{"compound": "aqueous [HfF2(OH)3(H2O)]⁻ ion", "system": "octahedrally coordinated, singlet spin state", "method": "B3LYP-D4/C-PCM with no outer waters", "d(O–H) of the most positively charged hydrogen [angstrom]": 0.971, "ZPE [kJ mol⁻¹]": 164.2, "hafnium coordination number (CN)": 6}
{"compound": "aqueous conversion of [InCl(H2O)5]²⁺ (octahedral, singlet) to [InCl(H2O)6]²⁺ (pentagonal bipyramidal, singlet)", "system": "liquid water as the balancing species", "method": "LC-ωPBE-D3(BJ)/SMD//B3LYP-D4 with no outer waters", "remark": "not checked against measurements", "ΔG° at 25 °C [kJ mol⁻¹]": 24.8}
{"compound": "gaseous MoF2(NH2)", "system": "name: amidodifluoromolybdenum", "method": "binary-encounter-Bethe (BEB) theory on Hartree-Fock orbitals with an ωB97M-V threshold", "remark": "not checked against measurements; Hartree-Fock's electronic state may differ from DFT's", "electron-impact ionization rate constant (Maxwellian EEDF, Te = 2 eV) [m³/s]": 1.6e-16, "electron-impact ionization rate constant (Maxwellian EEDF, Te = 3 eV) [m³/s]": 1.3e-15, "electron-impact ionization rate constant (Maxwellian EEDF, Te = 5 eV) [m³/s]": 8.5e-15, "electron-impact ionization rate constant (Maxwellian EEDF, Te = 10 eV) [m³/s]": 4.8e-14}
{"compound": "wurtzite gallium nitride", "space_group": "No. 186", "system": "nearest-neighbor As_N–H_i pair, charge +1, Cs symmetry, local vibrational mode: the highest of 4, mainly a stretch of N-H", "method": "r²SCAN", "harmonic wavenumber [cm-1]": 3136, "vibrational wavenumber in the harmonic approximation using a cell with 72 sites and a single k point [cm-1]": 3077, "harmonic vibrational frequency of the deuterated defect (H → D) [cm-1]": 2291, "harmonic frequency ω with nitrogen-15 substituted for one nitrogen-14 atom at a distance of 1.03 Å from the defect's hydrogen [cm-1]": 3130}
{"compound": "(210) twinning interface in monoclinic HfO2", "method": "HSE06", "remark": "from thin grains and few k-points, so it can be tenths of an eV off; the two grains' band edges are offset, which narrows the gap; a lower structure may exist", "calculated electronic band gap [eV]": 5.32, "E_HOMO − E_VBM,bulk [eV]": 0.00, "lowest unoccupied state energy referenced to the bulk conduction-band minimum [eV]": -0.07}
{"compound": "an isolated pair of neutral Y and In atoms", "system": "lowest electronic state found, relative to the separate atoms", "method": "scalar-relativistic r2SCAN", "remark": "not checked against measurements", "V(r = 0.3 Å) [eV]": 11224.1, "V(r = 0.35 Å) [eV]": 7703.4, "V(r = 0.4 Å) [eV]": 5352.6, "V(r = 0.45 Å) [eV]": 3789.2, "V(r = 0.5 Å) [eV]": 2775.2, "V(r = 0.6 Å) [eV]": 1598.8}
{"compound": "gas-phase reaction Fe(CO)4(py) → Fe(CO)3(py) + CO", "system": "py: pyridine", "method": "a collision-limit estimate on PBE0-D3(BJ)", "remark": "not checked against measurements; a ground state's spin is unsure", "log10 of the upper limit to the high-pressure-limit rate constant (s⁻¹) at 200 °C": 7.5, "log10 of the upper limit to the high-pressure-limit rate constant (s⁻¹) at 300 °C": 9.6, "log10 of the upper limit to the high-pressure-limit rate constant (s⁻¹) at 400 °C": 11.1}
{"compound": "amorphous SiO2 with 4.1 OH per nm²", "system": "HfI4 adsorbed on a full inhibitor layer of trimethoxy(propyl)silane (bound by Si(nPr)(OMe)3 + H* → SiC5H13O2* + CH4O; 2.8 per nm²), less one molecule per cell,, 1.45 nm² cell", "method": "r2SCAN+rVV10", "remark": "one patch of a glass that a learned potential made; the slab has a lower form", "closest approach of the molecule's Hf to any inhibitor O atom [angstrom]": 2.31, "z(Hf, precursor) − z(top heavy atom, undisturbed layer) [angstrom]": 0.1, "total Bader charge of the adsorbed molecule [e]": -0.01}
{"compound": "gas-phase DEA channel Ta(NH2) + e⁻ → Ta⁻ + NH2", "method": "CCSD(T)//ωB97X-D3(BJ)", "remark": "not checked against measurements; an atom's spin-orbit lowering may be too small", "thermochemical threshold at 0 K [eV]": 3.92}
{"compound": "elementary step acac* → CH3C(O)CHC(CH2)O* + H* on the (111) surface of platinum", "system": "acac: acetylacetonate", "method": "RPBE//rev-vdW-DF2", "remark": "not checked against measurements", "reaction energy with each species adsorbed separately [eV]": -0.11}
{"compound": "a-HfSiO4", "system": "reaction Si-O + H2O → Si-OH + H-O of one molecule with one Si-O bond, one site chosen for a low-lying TS, bond length 1.59 Å, attacked Si neighbors: 4 O, leaving O neighbors: 1 Si + 1 Hf, Si–O–Hf angle: 117°", "method": "PBE0-D3(BJ) on r2SCAN+rVV10 geometries", "remark": "barely checked against measurements; a learned potential made the glass; other bonds change too; probably about 0.2 eV too low, to judge by coupled cluster on molecules; the search is unsure in glasses with a metal; the attacked bond doesn't fully break", "energy of the transition state with respect to the separated reactants (free molecule and glass) [eV]": -0.33}
{"compound": "aqueous reaction in which water splits the Si-O bond of the Zr-silicate cluster Si(OH)3-OZr(OH)3", "system": "associative route in pure H₂O, 3 explicit waters in addition to the reactants", "method": "B3LYP-D4/C-PCM", "remark": "this method missed its lab check; the metal has fewer neighbors than in many solids, so may react far more easily than its film; the metal may hold too few waters; forms with a further bridge, which can be much lower, were left out", "Gibbs free energy at 25 °C of the upper point relative to the lower point (points taken from the ωB97M-V barrier) [kJ mol⁻¹]": 97.2}
{"compound": "gas-phase dissociative ionization e⁻ + Ir(Me-amd)(CO) → Ir(Me-amd)⁺ + CO + 2 e⁻", "system": "Me-amd: N,N'-dimethylacetamidinato", "method": "ωB97M-V//ωB97X-D3(BJ)", "remark": "not checked against measurements; far from the other functionals", "thermochemical threshold at 0 K [eV]": 9.01}
{"compound": "Al(C2H5)3(ads) + TiBr4(ads) → Al(C2H5)3Br(ads) + TiBr3(ads) on Al-terminated γ-TiAl(110)", "method": "optB88-vdW//rev-vdW-DF2", "remark": "this method puts whole depositions too far uphill", "reaction energy with each species adsorbed separately [eV]": 0.23}
{"compound": "gas-phase dissociation TiCl(NMe2) → Ti(NMe2) + Cl", "method": "CCSD(T)//ωB97X-D3(BJ)", "remark": "not checked against measurements; a ground state's spin is unsure", "bond dissociation energy (BDE) at 0 K [eV]": 5.24}
{"compound": "polar orthorhombic (Pca21) Hf0.5Zr0.5O2 with Ca on 3.12% of the cation sites and compensating vacancies on 1.56% of the O sites", "system": "(111)-oriented film at +2% epitaxial strain, biaxial, one Zr16Hf15CaO63 special quasirandom structure, uniform switching in which polar layers become spacers and vice versa", "method": "r2SCAN+rVV10", "remark": "another path to the same state is lower", "transition-state cell volume normalized per cation site [Å3]": 35.86, "calculated energy gap (at the transition state) [eV]": 4.19}
{"compound": "Si(001)-2x1:Cl", "system": "reaction GeH2(g) + Cl* → GeH2Cl* (insertion in a surface bond) at a surface Ge atom next to Ge, in-plane supercell area 2.36 nm²", "method": "transition-state theory on r2SCAN+rVV10", "remark": "not checked against measurements; a barrierless path may exist", "log10(rate/s⁻¹) per free site from the gas at 1 Torr, 600 °C": 4.0, "log10(rate/s⁻¹) per free site from the gas at 1 Torr, 800 °C": 3.6, "log10(rate/s⁻¹) per free site from the gas at 1 Torr, 1000 °C": 3.4}
{"compound": "reaction ZrOCl2(g) + e⁻ → ZrCl2⁻(g) + O(g)", "method": "CCSD(T)//ωB97X-D3(BJ)", "remark": "not checked against measurements", "thermochemical threshold at 0 K [eV]": 6.13}
{"compound": "amorphous InGaZnO4 of low density (4.75 g/cm³)", "system": "O atom (bonded to 2 In, 1 Ga and 1 Zn at 1.92 to 2.25 Å), defect-free, quenched sample 4", "method": "r²SCAN", "remark": "such values missed their lab check; a learned potential made the glass", "nuclear quadrupole coupling constant C_Q of ¹⁷O [MHz]": 2.47, "electric field gradient asymmetry parameter": 0.17}
{"compound": "amorphous mixed oxide of indium, gallium and zinc in the atomic proportions 5:1:6", "system": "In atom (bonded to 5 O and 1 H; to 5 O without the defect; 2.17 Å from the defect) at interstitial H (charge -1; as H on metal; nearest metals In at 2.1 Å, In at 2.2 Å, In at 2.2 Å, In at 2.9 Å and Zn at 2.9 Å)", "method": "r²SCAN", "remark": "such values missed their lab check, which had only other elements; a learned potential made the glass; usually not the lowest form at this charge", "¹¹⁵In C_Q [MHz]": -100, "electric field gradient asymmetry parameter": 0.46}
{"compound": "gas-phase reaction [ScEt3]2 → 2 ScEt3", "method": "a collision-limit estimate on ωB97M(2)//PBE0-D3(BJ)", "remark": "not checked against measurements", "log10 of the upper limit to the high-pressure-limit rate constant (s⁻¹) at 200 °C": -2.5, "log10 of the upper limit to the high-pressure-limit rate constant (s⁻¹) at 300 °C": 1.4, "log10 of the upper limit to the high-pressure-limit rate constant (s⁻¹) at 400 °C": 4.1}
{"compound": "Si_1 on Ta(110)", "method": "r2SCAN+rVV10", "minimum adatom–Ta distance at the TS of the lowest-barrier hop [angstrom]": 2.46, "height above the topmost atom of the clean surface at the saddle point of the lowest-barrier hop [angstrom]": 1.79, "Bader charge at the transition state for the most favourable hop [e]": -0.70, "absolute Hirshfeld spin moment of the adatom at the saddle point of the easiest hop [μ_B]": 0.00}
{"compound": "Si adatom on the C49-type TiSi2(021) surface terminated by Si atoms", "system": "surface reconstruction not considered", "method": "RPBE + transition-state theory with r2SCAN vibrations", "remark": "the same calculation in r2SCAN missed its lab check on pure metals' adatoms; another, rearranged cut of this plane is lower; this ideal face wouldn't be stable in equilibrium", "log10 of the defect diffusivity along [100] in cm²/s at 300 °C": -5.3}
{"compound": "atomic Ru adsorbed on Ru(10-11)", "method": "rev-vdW-DF2", "remark": "this method missed its lab check", "E_form relative to bulk Ru [eV]": 0.82}